Calculations on the Pt_Ge defect in diamond-cubic Ge (at the measured lattice, charge +1, spin 1/2, about C3v symmetry, nucleus: Ge with 1 Pt at 2.41 Å and 3 Ge at 2.44 to 2.48 Å, 2.41 Å from the atom with the most spin, mean of 3 alike) with DFT-HSE06 (remark: sensitive to the k-mesh) yield a net spin on the atom (in its Voronoi cell) of 0.037 electrons, a net s spin on the atom (in its PAW sphere) of 0.001 electrons, a net p spin on the atom (in its PAW sphere) of 0.009 electrons and a net d spin on the atom (in its PAW sphere) of 0.004 electrons.

With DFT-r2SCAN, we obtain for the S_C-O_i associate in 4H-SiC (4H polytype, charge 0, on the C site with 4 Si at 1.89 Å) (remark: such values missed their lab check) an initial-state C 1s binding-energy shift from the perfect crystal (mean over 2 atoms 2.7 Å from the defect's centre, the lower in value of 2 sorts there) of -0.73 eV, an initial-state C 1s binding-energy shift from the perfect crystal (mean over 2 atoms 2.7 Å from the defect's centre, the higher in value of 2 sorts there) of -0.17 eV, an initial-state C 1s binding-energy shift from the perfect crystal (one atom 3.6 Å from the defect's centre) of -0.32 eV and an initial-state C 1s binding-energy shift from the perfect crystal (one atom 3.8 Å from the defect's centre) of 0.17 eV.

Calculations on an O atom (in Cl2MoO2; bonded to Mo) of reacted MoO2Cl2 (turned into Cl2FMoO2 (with F from the slab, on F and Ga)) on GaN(10-10), with one F on each top Ga and one H on each top N (coverage 1.01 per nm²) with r2SCAN ΔSCF on r2SCAN+rVV10 geometries (remark: its lab check passed, but had no case like this; other products may be lower) yield a core-level O 1s binding energy (from the vacuum level of the adsorbate-free surface, calibrated to one measured line) of 537.57 eV.

With HSE06 on r2SCAN geometries, we obtain for MgZnO2 (Pmc21) with Ga on 6.25% of the Mg sites (1.3×10²¹ cm⁻³) (ordered alloy, periodic array of neutral dopants, at the undoped r2SCAN lattice, no spin-orbit coupling) (remark: this method missed its lab check) a calculated change in the band gap on doping (between the host-like band edges) of -0.258 eV.

With DFT-HSE06, we obtain for Ge_3≡Ge• + F near the interface of GeO2 on Ge(001), with the GeO2 nitrided (0.9 Å into the Ge from interface 2) (remark: one site in one model; a metastable level; a lower structure may be missing; the defect moves or rebonds away from this site; this method missed its lab check) a transition level above valence band of Ge (-1/-2) of 0.42 eV.

With DFT-PBEsol, we obtain for the band of the bend of SiH bonded to Ge and two Si (2 modes per cell) beside the reacting site before the step B2H6(g) → BH3* + BH3(g) (at two bonded surface atoms (bare Ge and bare Ge)) on otherwise H-covered Si(110) (1.3 nm² cell) a harmonic wavenumber (intensity-weighted mean) of 583 cm-1.

Calculations on an O atom (bonded to 4 In; 3.58 Å from the defect) at an O vacancy holding two H (charge +2; as one H on metal and a hydroxyl; the missing O was bonded to 4 In; nearest metals In at 2.2 Å, In at 2.2 Å, In at 2.2 Å, In at 2.7 Å and In at 3.8 Å) in amorphous In-Ga oxide (In:Ga = 3:1) with HSE06 on r2SCAN geometries (remark: such values missed their lab check; a learned potential made the glass) yield a quadrupole coupling C_Q of ¹⁷O of -1.05 MHz.

With PBE0-D4//rev-vdW-DF2, we obtain for Cu(acac)2(s) (molecular crystal, space group P21/c, 2 formula units per primitive cell) (remark: the same calculation in rev-vdW-DF2 missed its lab check on differences between like compounds; melting and decomposition are ignored; this method overstates metal-organics' vapor pressures, on average over tenfold) a log10 of the vapor pressure in Pa (100 °C) of 0.2.

Calculations on the reaction In-O-H* + ZnEt2 → In-O-ZnEt* + C2H6 (next cycle's ligand exchange; following O-H* + InMe3 → O-InMe2* + CH4 and then O-InMe2* + H2O → O-InMe(OH)* + CH4 and then O-InMe(OH)* + H2O → O-In(OH)2* + CH4; the grafted In is bonded to one O and one OH of the surface) on α-cristobalite SiO2(101) with a single-silanol density of 4.9 nm⁻² (1.63 nm² cell) with HSE06-D3(BJ)//r2SCAN+rVV10 (remark: the starting surface has a lower form) yield a calculated gap of the thin slab with its surface states (before the step) of 6.17 eV, a highest occupied level of the slab (before the step, relative to vacuum) of -8.50 eV, a lowest unoccupied level of the slab (before the step, relative to vacuum) of -2.33 eV and a calculated gap of the thin slab with its surface states (at the transition state) of 3.46 eV.

Calculations on an O atom (bonded to 1 In, 1 Ga and 1 Zn; 3.27 Å from the defect) at an O vacancy (charge +2; the missing O was bonded to 1 In and 2 Ga; nearest metals Ga at 2.1 Å, Ga at 2.3 Å, In at 3.2 Å, In at 3.4 Å and Ga at 3.5 Å) in In-Ga-Zn oxide (amorphous, 1:2:1 metal atomic ratio) with LAK on r2SCAN geometries (remark: such values missed their lab check; a learned potential made the glass; the structure isn't a minimum in HSE06; includes a lasting rearrangement of the glass) yield a quadrupole coupling C_Q of ¹⁷O of 3.92 MHz.

With DD-PBE0 on HSE06 geometries, we obtain for the Cr_Zn defect in wurtzite ZnO (No. 186) (charge +1, spin 3/2, about Cs symmetry, nucleus: Zn with 4 O at 1.96 to 2.04 Å, 3.28 Å from the atom with the most spin, mean of 3 alike) (remark: the isotropic part lacks core polarization) an isotropic ⁶⁷Zn hyperfine coupling a of 2.30 MHz and an axial ⁶⁷Zn hyperfine coupling b (A∥ = a + 2b) of 0.19 MHz.

With transition-state theory on rev-vdW-DF2//r2SCAN+rVV10, we obtain for the reaction TiCl2* → TiCl* + Cl* (further dissociation; following TiCl4 → TiCl3* + Cl* and then TiCl3* → TiCl2* + Cl*; the grafted Ti is bonded to four W of the surface) on W(110) clean surface (1.13 nm² cell) (remark: not checked against measurements) a log10 of the rate constant of crossing the barrier in s⁻¹ (100 °C) of 3.3, a log10 of the rate constant of crossing the barrier in s⁻¹ (200 °C) of 5.3, a log10 of the rate constant of crossing the barrier in s⁻¹ (300 °C) of 6.6 and a log10 of the rate constant of crossing the barrier in s⁻¹ (400 °C) of 7.5.

With rev-vdW-DF2, we obtain for the reaction CH2CHCCCHCHC* → CHCHCCCHCHC* + H* on Ir(100) (remark: not checked against measurements) a reaction energy (each species adsorbed separately) of -0.30 eV.

With LAK on r2SCAN geometries, we obtain for an O atom (bonded to 2 In, 1 Ga and 1 Zn; 2.79 Å from the defect) at interstitial H (charge -1; as H on metal; nearest metals Ga at 1.6 Å, In at 2.6 Å, Ga at 2.7 Å, Zn at 2.7 Å and Ga at 2.8 Å) in In-Ga-Zn oxide (amorphous, 2:1:1 metal atomic ratio) (remark: such values missed their lab check; a learned potential made the glass; usually not the lowest form at this charge) a quadrupole coupling C_Q of ¹⁷O of -1.98 MHz.

With ωB97X-D3(BJ), we obtain for the gas-phase protolysis Co(EtCp)2 + CH3OH → Co(CH3O)(EtCp) + EtCpH (EtCpH: 1-ethylcyclopentadiene) a Co-O distance (new bond in the first product) of 1.77 Å, a Co-O Mayer bond order (new bond in the first product) of 0.94, a Hirshfeld charge on the Co in the first product of 0.36 e, a H-C distance (new bond in the second product) of 1.11 Å and a H-C Mayer bond order (new bond in the second product) of 0.92.

Calculations on the O_As-V_Ga associate in cubic GaAs (net spin 1 μB at charge -1 and 0 μB at charge -2) with HISS (remark: this method missed its lab check) yield a transition level above valence band (-1/-2) of 0.70 eV and a transition level below conduction band (-1/-2) of 1.02 eV.

Calculations on the P_Zn defect in zincblende ZnSe (No. 216) (charge +1) with DFT-r2SCAN yield an on-site force constant of P (in any direction) of 6.1 eV/Å².

Calculations on an O atom (bonded to 1 Ga and 2 Zn; 3.86 Å from the defect) at interstitial H (charge -1; as a hydroxyl; nearest metals Zn at 2.6 Å, Ga at 2.6 Å, Zn at 2.7 Å, Zn at 2.8 Å and Ga at 2.9 Å) in amorphous gallium zinc oxide with an atomic Ga:Zn ratio of 1:1 with HSE06 on r2SCAN geometries (remark: such values missed their lab check; a learned potential made the glass; metals trap two of the electrons) yield a quadrupole coupling C_Q of ¹⁷O of 5.27 MHz.

Calculations on the C_i-V_Li associate in Al3Li (No. 221) with DFT-PBEsol (remark: not checked against measurements; may not be converged with the cell's size; probably only metastable against splitting into two defects) yield a formation energy relative to that of C's most stable site (extreme Al-rich limit, where a native defect costs no energy) of 0.73 eV, a formation energy relative to that of C's most stable site (extreme Li-rich limit, where a native defect costs no energy) of 1.07 eV and a formation energy relative to that of C's most stable site (chemical potentials midway between their two extremes) of 0.90 eV.

Calculations on bulk InSb (F-43m) in which 3.12% of the antimony sites are occupied by selenium (impurity density 4.5×10²⁰ cm⁻³) (periodic array of neutral dopants, at the undoped r2SCAN+rVV10 lattice, no spin-orbit coupling) with TASK on r2SCAN geometries (remark: the same calculation in HSE06 missed its lab check) yield a calculated change in the band gap on doping (between the host-like band edges) of -0.101 eV.

With r2SCAN+rVV10, we obtain for the band of the Hf-O stretch of O bonded to Hf and three Zr (mixed with the Zr-O stretch of O bonded to Hf and three Zr; Hf-O stretch of OH bonded to Hf and two Zr; one mode per cell) at the reacting site after the step O-HfCl3* + H2O → O-HfCl2(OH)* + HCl (earlier: HfCl4 binds at O-H and loses Cl as HCl) on hydroxylated (-111) face of monoclinic-phase ZrO2 with bridge-bonded OH at an areal density of 4.5 nm⁻² (1.3 nm² cell) (remark: the product may have lower forms) a mean length of the stretching bonds of 2.144 Å and a Cartesian force constant between the bond's two atoms (along the bond) of 4.0 eV/Å².

With DFT-r2SCAN, we obtain for an O atom (bonded to 3 In and 1 Zn; 3.86 Å from the defect) at interstitial H (charge -1; as H on metal; nearest metals Zn at 1.9 Å, In at 1.9 Å, Zn at 2.1 Å, Zn at 2.2 Å and In at 3.4 Å) in In-Ga-Zn oxide (amorphous, 2:1:3 metal atomic ratio) (remark: such values missed their lab check; a learned potential made the glass; usually not the lowest form at this charge; includes a lasting rearrangement of the glass) a quadrupole coupling C_Q of ¹⁷O of 2.64 MHz and a field-gradient asymmetry η of 0.32.

With DFT-HSE06, we obtain for a V_N–H complex near the HfO2/GaN(0001) interface (1.5 Å into the GaN from interface 1, the Ga face, (0001), of GaN against HfO2) (remark: one site in one model; the passivant doesn't stay bonded at the defect; its depth differs with its charge) a net spin moment (charge state +4) of 0.00 μB, a length of the H atom's shortest bond, to O (charge state +4) of 1.020 Å and an intrinsic atomic orbital (IAO) charge of the H atom (charge state +4) of 0.37 e.

With r2SCAN on r2SCAN+rVV10 geometries, we obtain for a surface Ga atom (bonded to 3 O, and to C of the adsorbate; 0.3 Å above the adsorbate-free surface's top heavy atom) beside reacted AlMe2(OiPr) (split into C4H10AlO (on Ga and O) and CH3 (on Ga)) on clean β-Ga2O3(010) surface (coverage 0.73 per nm²) (remark: the surface is metastable, as it has a lower form; other products may be lower) a Bader charge of Ga (ground state) of 1.67 e and a Bader charge of Ga (with the core hole, counting its charge) of 2.02 e.

Calculations on one impact of a neutral 50 eV Ar atom on bare Ru(0001) (incident along the normal, aimed at a point 0.1 Å from the middle of the widest gap between the top atoms, on a line that passes 1.46 Å from Ru at the top and 1.58 Å from Ru at the top, slab at 0 K, depths below the host's highest atom, negative above it) with r2SCAN molecular dynamics (remark: one trajectory, not a mean) yield a kinetic energy of the projectile (at 0.8 fs) of 50.04 eV, a kinetic energy of the projectile (at 5 fs) of 49.92 eV, a kinetic energy of the projectile (at 9.2 fs) of 49.55 eV, a kinetic energy of the projectile (at 13.4 fs) of 48.11 eV, a kinetic energy of the projectile (at 17.8 fs) of 43.10 eV and a kinetic energy of the projectile (at 22.6 fs) of 29.07 eV.

Calculations on the aqueous cleavage of the Si-Si bond of Si(SiH3)3-SiH3 (a cluster model of silicon) by acid hydrolysis with H3O⁺ (3 further explicit waters, etchant at 1 mol/L, dissociative path) with LC-ωPBE-D3(BJ)/SMD//B3LYP-D4 (remark: this method missed its lab check; probably too high, as the hydronium must stay beside the bond) yield a Gibbs energy barrier at 25 °C (largest rise from the reactants or any minimum reached first) of 216.9 kJ/mol and a log10 of the Eyring rate per bond in s⁻¹ (25 °C, 1 mol/L of etchant) of -25.2.

With G0W0@ωB97X-D3(BJ)//ωB97X-D3(BJ), we obtain for gaseous As(OH) (name: hydroxoarsenic) (remark: not checked against measurements) a binding energy of occupied level 1 (counted from the highest, with levels of like energy grouped) of 8.6 eV, a binding energy of occupied level 2 (counted from the highest, with levels of like energy grouped) of 9.1 eV, a binding energy of occupied level 3 (counted from the highest, with levels of like energy grouped) of 12.4 eV, a binding energy of occupied level 4 (counted from the highest, with levels of like energy grouped) of 12.4 eV, a binding energy of occupied level 5 (counted from the highest, with levels of like energy grouped) of 13.3 eV and a binding energy of occupied level 6 (counted from the highest, with levels of like energy grouped) of 15.3 eV.

Calculations on Ni(EtCp)2 adsorbed on Ni/Si-terminated NiSi(010) (axes b < a < c) with r2SCAN+rVV10//rev-vdW-DF2 (remark: the same calculation in rev-vdW-DF2 missed its lab check) yield an adsorption energy (negative if bound) of -2.37 eV and a formation energy (against Ni(s), CH4(g) and H2(g)) of 14.26 eV.

With DFT-HSE06, we obtain for the Be_C defect in diamond (C) (charge -1, spin 1/2, about C3v symmetry, nucleus: C with 4 C at 1.53 to 1.55 Å, 4.02 Å from the atom with the most spin, mean of 3 alike) an isotropic ¹³C hyperfine coupling a of 6.86 MHz, an axial ¹³C hyperfine coupling b (A∥ = a + 2b) of 2.68 MHz, a net spin on the atom (in its Voronoi cell) of 0.018 electrons, a net s spin on the atom (in its PAW sphere) of 0.001 electrons and a net p spin on the atom (in its PAW sphere) of 0.012 electrons.

With r2SCAN-D4/SMD//B3LYP-D4, we obtain for the aqueous cleavage of the Si-N bond of Si(OH)2F-NHSiH3 (a cluster model of silicon nitride) by OH⁻ with N(CH3)4⁺ (3 further explicit waters, etchant at 1 mol/L, its parts already together, associative path) (remark: this method missed its lab check; the change with temperature is unreliable; ωB97M-V's Si-N barriers are far below those from measured etch rates) a log10 of the Eyring rate per bond in s⁻¹ (80 °C, 1 mol/L of preassociated etchant) of 3.8.

Calculations on the elementary step Co(CO)3(NO)* → Co(CO)2(NO)* + CO* on CoSi(100) (Co/Si termination) precovered with 12.8 H per nm² (1.17 nm² cell) with harmonic transition-state theory on rev-vdW-DF2 (remark: this method missed its lab check on clean surfaces' barriers; the layer rearranges into a higher form than its reference, and a lower one may exist; the barrier may be far too high, as the top wasn't joined to the reactant; no saddle, as the path falls straight to the products; may be too fast, as any rise to the separated fragments isn't counted) yield a log10 of the reaction probability per collision from the gas (300 °C, if the layer doesn't block it) of -3.5.

Calculations on tetragonal SrTiO3(001) in a reconstructed, hydroxylated SrO-terminated form with OH shared between two Sr and lattice OH, after adsorption of 1.7 HF nm⁻² (1.21 nm² cell) with r2SCAN+rVV10 (remark: from a provisional projection) yield a mean H-O ICOHP (added H bonded to 1 O) of -9.07 eV and a mean H-O bond order ICOBI (added H bonded to 1 O) of 0.69.